At the r²SCAN+D3(BJ)-ATM level, bixbyite diindium trioxide shows a ΔH<sub>f</sub> of -1.89 eV/atom. When it is measured, the formation enthalpy is -1.93 eV/atom (298 K).
At the HSE level, the (100) surface plane of AcHO<sub>2</sub> (P2<sub>1</sub>) (4.2 Å thick film) shows a calculated lowest direct band-gap energy E<sub>dir</sub> of 4.344 eV.
At the HISS level, Ir<sub>2</sub>Rh<sub>3</sub>NiPt (P-1) shows a calculated bandgap of 0.00 eV.
According to GGA-PBEsol, P substituting for S (site 2 of 3) in Zn5S3Se2 (R3m) (11.1% P) (remark: doubtful) has a calculated maximum gap around the Fermi energy of 1.510 eV.
According to r²SCAN, the (10-10) surface plane of ZrNiAl-type LaPdSn (13.1 Å thick film) has a specific surface energy of 1.11 J/m^2.
At the GGA-PBEsol level, the point defect V<sub>P</sub>[0] (9-fold site) in MgMn<sub>6</sub>P<sub>4</sub> (P-6m2) (relative to the pure elements, supercell of 33 atoms) shows a formation enthalpy of 4.19 eV.
At the r²SCAN+D4 level, a 2D slab of GaCl (gallium(I) chloride) (C2/m) (3-layer stack) shows an ionization potential (IP) of 4.85 eV.
According to GGA-PBEsol, the (001) surface of Cr2AgS4 (C2/m) (5.3 Å film) has a WF of 5.47 eV.
According to WC, the (010) surface plane of Ba<sub>2</sub>SrWO<sub>6</sub> (C2/m) (6.0 Å thick film) has an electron affinity of 1.09 eV.
At the SG4 level, LaPtGe2 (Cmcm) (remark: doubtful: it includes the strain energy of another functional's geometry) shows a ΔH<sub>f</sub> of -1.00 eV/atom.
According to GGA-PBEsol, the point defect Vac<sub>Ti</sub>[0] in Ti<sub>2</sub>VAu (P4<sub>2</sub>/mmc) (relative to the pure elements, supercell of 32 atoms) has a formation enthalpy of 2.64 eV.
According to LDA, a sheet of ZrBrCl (R3m) (3 layers) (remark: doubtful: the gap is so narrow that the bands may be inverted) has a harmonic mean of the directional hole effective masses of 0.437 mₑ.